Computed values

Formula  Space group  Theory  Remark  Calculated band gap [eV]
Rb3Ag3P2  R-3m  hybrid DFT (HSE06)  -  2.00
K3NdV2O8  P21/m  hybrid DFT (HSE06)  4f levels left out  5.24
Rb3CeF7  Cm  hybrid DFT (HSE06)  -  5.18
BaPb3Te4  Cmmm  hybrid DFT (HSE06)  -  1.49
Sc6CO2N2  C2/m  hybrid DFT (HSE06)  -  0.00
KSrZn2F8  I-4  hybrid DFT (HSE06)  -  0.13
Rb2KNpO5  Immm  hybrid DFT (HSE06)  -  3.10
LaMnRuSi2  I-4m2  DFT (r2SCAN)  -  0.00